{"formula": "KNiRhCl6", "sg": "P-31m", "xc": "r2SCAN+rVV10", "largest on-site spin moment [μB]": 1.480}
{"formula": "FeTaNbO6", "sg": "Cm", "case": "spins up-up-down", "xc": "hybrid DFT (HSE06)", "largest on-site spin moment [μB]": 3.687, "total energy with respect to the ferromagnetically initialised state [meV per Fe atom]": 1.195}
{"formula": "MgMnMo2O8", "sg": "P2", "case": "-0.5% (010) biaxial strain", "xc": "mBJ", "largest on-site spin moment [μB]": 4.436}
{"formula": "CsGdO2", "sg": "P63/mmc", "case": "+4.5% (0001) biaxial strain", "xc": "PBEsol+SOC", "largest on-site spin moment [μB]": 6.730, "highest atom-resolved orbital moment mL in absolute value [μB]": 0.024}